We ran r2SCAN on Ca2NiRh4B4 (Fmmm) (remark: metallic, and in good metals electrons carry most of the heat) and found that its B/G is 1.71, its compressional wave velocity is 6.49 km/s, its transverse sound velocity is 3.72 km/s, its Debye sound velocity v_D is 4.13 km/s, its Debye temperature T_D is 523 K and its lower limit of lattice thermal conductivity is 1.4 W m⁻¹ K⁻¹.